DFT results

DFT (PBEsol) gives NbHfPb2O6 (space group Pmm2) a min. optical phonon freq. at Γ (imag. as negative) of -31.97 cm⁻¹. r2SCAN meta-GGA gives AlMn7Sc4 (space group P-3m1) (-3% uniaxial strain along [11-20], other dimensions held) a DOS within ~0.4 eV of E_F of 0.980 states/eV per atom, a total energy per atom referenced to zero strain of 10.48 meV/atom and a uniaxial stress σ (positive in tension) of -7.885 GPa.